Computed values

## alpha-Al₂O₃ [R-3c], Pt interstitial, charge +1, spin 1/2, about C1 symmetry, nucleus: Pt with 5 O at 2.02 to 2.31 Å and 1 Al at 2.19 Å, part of the defect and with the most spin
r2SCAN on HSE06 geometries results
remark: transition-metal guests' couplings missed their lab check; much of the isotropic part may be the PAW potential's error; the orbital term is left out, and may be large; in a test radical the isotropic part was over 25% off the all-electron value
isotropic ¹⁹⁵Pt hyperfine coupling constant A_iso: -2185 MHz

## wurtzite AlN [P6₃mc], Pt-on-Al substitution, charge +2, spin 1/2, about Cs symmetry, nucleus: Pt with 4 N at 1.97 to 2.03 Å, part of the defect and with the most spin
HSE06 hybrid DFT results
remark: transition-metal guests' couplings missed their lab check; much of the isotropic part may be the PAW potential's error; the orbital term is left out, and may be large
isotropic ¹⁹⁵Pt hyperfine coupling constant A_iso: -850 MHz